First-principles data

| compound | space group | case | observed | method | remark | result |
|---|---|---|---|---|---|---|
| A15 Nb3Si | - | Bi(Si) center, with 12.5% bismuth | - | PBEsol | - | D(E) averaged from about 0.4 eV below to about 0.4 eV above EF 1.028 states/eV per atom |
| Pt2SnGeSe2 | P21 | - | - | LDA | doubtful: it includes the strain energy of another functional's geometry | enthalpy of formation -0.54 eV per atom |
| LiCuAg2Cl4 | I-42m | - | - | SOGGA | - | optical reflectance for 589 nm light 12.52 %; index of refraction at 589 nm 2.084; optical extinction coefficient at a wavelength of 589 nm 0.137; index of refraction at 193 nm 2.274; optical extinction coefficient at a wavelength of 193 nm 0.715 |
| Mg3Ir2Cu | Cmmm | - | - | PBEsol | - | D(E) averaged from about 0.2 eV below to about 0.2 eV above EF 0.238 states/eV per atom |
| Ba2SrZn3O6 | No. 5 | - | - | rigid-ion Morse (force field) | - | polycrystalline shear wave velocity 2.291 km s⁻¹; elastic Debye temperature θD 300.9 K |
| ordered In0.625Ga0.375As0.5Sb0.5 | No. 1 | V(Sb) (q = 0) center (site 4 of 4), relative to the pure elements, supercell of 32 atoms | - | PBEsol | - | E_form 1.80 eV |
| MgPd2Cu | P4/mmm | neutral B interstitial, 32-atom cell | - | HSE06 | - | D(E) averaged from about 0.4 eV below to about 0.4 eV above EF 0.197 states/eV per atom |
| Cd5ZnS5Te | No. 156 | V(Cd) (q = 0) center (site 5 of 5), supercell of 36 atoms | - | PBEsol | doubtful | net μ_spin per cell 0.109 μ_B; maximum local spin moment 0.020 μ_B |
| ScAgTiSeS3 | No. 12 | - | - | r2SCAN | - | mass density 4.188 g/cm^3; mean NN distance 2.490 Å; a-axis length 12.80 Å; cell length b 7.676 Å; c 7.331 Å; β (conventional cell) 124.2 deg |
| HfZr2SnO8 | P-42m | - | - | PBEsol | - | VRH shear modulus G 55.18 GPa; polycrystalline Young's modulus (Hill) 153.2 GPa; ΔE_mix vs. P-43m Zr3SnO8 and P-43m Hf3SnO8 -0.200 meV atom⁻¹; Poisson's ratio (Hill) 0.388; longitudinal acoustic velocity (polycrystalline average) 6.285 km s⁻¹; polycrystalline shear wave velocity 2.690 km s⁻¹ |
| TaNb2Mo3 (110) | No. 123 | film 9.0 angstroms in thickness | - | r2SCAN+SOC | - | WF 4.50 eV |
| MnAu4Ag (101) | No. 123 | film 6.3 angstroms in thickness | - | vdW-DF-C09 | not the ground state | net magnetization 0.73 μB/atom |
| Y2Rh2Zn | Immm | (100) surface, 10.2 Å film | - | r2SCAN+D3(BJ) | - | WF 3.44 eV |
| Al4Se3SCl4 | P3m1 | - | - | PET-MAD-S 1.6+D3(BJ) (machine-learned potential) | - | elastic tensor component C44 6.41 GPa; maximum zone-centre phonon frequency ω_max of the modelled cell 579.1 cm^-1; ΔE_mix vs. P3m1 AlSCl and P3m1 AlSeCl 3.074 meV atom⁻¹; Poisson's ratio (Hill) 0.270 |
| Fe6Pd3PtNi4 | P1 | - | - | EAM (force field) | - | polycrystalline shear wave velocity 2.071 km s⁻¹; elastic Debye temperature θD 301.0 K |
| iron monoboride (100) | No. 63 | film 8.5 angstroms in thickness | - | PBEsol | - | net magnetization 0.69 μB/atom |
| ZrMnRh2 | Fm-3m | (110) surface, 4.4 Å film | - | r2SCAN | - | WF 4.02 eV |
| NbW2Mo (010) | No. 71 | film 9.0 angstroms in thickness | - | r2SCAN | - | D(E) averaged from about 0.2 eV below to about 0.2 eV above EF 0.648 states/eV per atom |
| Ge2O3 | No. 148 | atomically thin sheet, 2 layers thick | - | mBEEF | - | VBM depth below vacuum 6.24 eV |
| θ-tantalum mononitride | - | B(N) center, substitution level 1/18 | - | HSE06 | - | D(E) averaged from about 0.4 eV below to about 0.4 eV above EF 0.234 states/eV per atom |
| molybdenum(IV) telluride | No. 187 | atomically thin sheet, 3 layers thick | MoTe2 (P63/mmc): ionisation energy = 4.9 eV ((0001) face, photoemission) | LDA | doubtful | VBM depth below vacuum 5.05 eV |
| NbSi | No. 198 | - | - | WC | - | theoretical energy gap 0.00 eV |
| L12 TiPd3 | No. 221 | Ta(Ti) center, substitution level 1/8 | - | optB88-vdW | doubtful: it includes the strain energy of another functional's geometry | substitutional energy 1.05 eV |
| BaSrSi | Pnma | (100) surface, 8.4 Å film | - | LDA | - | electron affinity 0.63 eV |